With r2SCAN meta-GGA, we obtain for diffusion of Pd along the fcc Au Σ5 (310)[001] symmetric tilt GB (remark: this method missed its lab check; may depend on the cell's width) a segregation energy from the energetically most favorable site in bulk gold (negative if exothermic) of 0.04 eV.